DFT results

According to r2SCAN, Mo3Al in Immm has an electron-phonon coupling constant λ of 0.636 and a mean free path le of conduction electrons at 300 K of 3.874 nm.
According to r2SCAN+D3(BJ), H2AlI5 in P1 (remark: without LO-TO splitting) has a maximum zone-center phonon frequency (no LO-TO splitting) of 2063 cm^-1.